Compound & Symmetry & System & Functional & Work function [eV] \\
\hline
(211)-oriented Pt8U surface & I4/mmm, no. 139 & - & r²SCAN+rVV10 & 4.76 \\
(011)-oriented Pd5Ge surface & C2/m, no. 12 & - & RPBE & 4.63 \\
(100)-oriented Ga4Rh2Sc5 surface & Pbam, no. 55 & - & DFT-r2SCAN & 3.51 \\
(301)-oriented Zn5V4 surface & I4/mmm, no. 139 & - & DFT-r2SCAN & 4.61 \\
(150)-oriented SnMg5Y6 surface & Cmmm, no. 65 & - & DFT-r2SCAN & 3.30 \\
(112)-oriented SnVIr2 surface & I4/mmm, no. 139 & - & DFT-r2SCAN & 4.53 \\
(110)-oriented HfSc2Se4 surface & Cmmm, no. 65 & - & DFT-PBEsol & 2.37 \\
Ir2NbAl & P4/mmm & (001) surface & DFT-r2SCAN & 4.41 \\